We ran PET-OMAD-S (machine-learned potential) on Pt3NiZr4Ge4 (space group Pm, No. 6) (uniaxially strained by -3% along [010]) and found that its volume is 16.3 Å³ per atom.